a-Al<sub>2</sub>O<sub>3</sub> with an OH site density of 7.2 sites/nm², reaction [C6H6N]* + MoOF4 → F* + [C6H6N]MoOF3 at a full inhibitor layer of aniline (bound by aniline + OH* → C6H6N* + H2O; 4.5 per nm²), simulation cell cross-section 1.11 nm² / r2SCAN+rVV10 (remark: not checked against measurements; one patch of a glass that a learned potential made; the slab has a lower form) / reaction energy (from the separated reactants to the separated products) -0.12 eV
H/Si<sub>0.5</sub>Ge<sub>0.5</sub>(100)-(2×1) (two H per dimer, one on each atom), reaction Ge-H* + Si2H6 → Ge-SiH3* + SiH4, simulation cell cross-section 1.22 nm² / ωB97M-V//r2SCAN+rVV10 (remark: not checked against measurements; one random arrangement of the alloy) / reaction energy (from the separated reactants to the adsorbed products) -0.71 eV / reaction energy (from the separated reactants to the separated products) -0.47 eV / desorption energy of the gaseous product 0.24 eV
hydrogenated a-SiCN containing 39 atom % H (Si<sub>36</sub>N<sub>22</sub>C<sub>28</sub>H<sub>54</sub> supercell), reaction Si-CH3 + HBr → Si-Br + CH4 of one molecule with one Si-CH3 bond, single typical site: bond length 1.86 Å, Si under attack with 2 N and 2 C neighbors, departing C with 3 H and 1 Si neighbors and angles to the bond of 110°, 111° and 112° / r2SCAN+rVV10 (remark: this method missed its lab check on reaction energies; the glass is a bond-switching model) / reaction energy (from the free gas and the empty glass, with the by-product removed to the gas, negative if favourable) -1.21 eV
the reaction CoH(PF3)2* → CoH(PF3)* + PF3* on Co/Si-terminated CoSi(100) / r2SCAN+rVV10//rev-vdW-DF2 (remark: this method puts whole depositions too far uphill; the slab's lower magnetic state isn't used) / reaction energy (each species adsorbed separately) -0.26 eV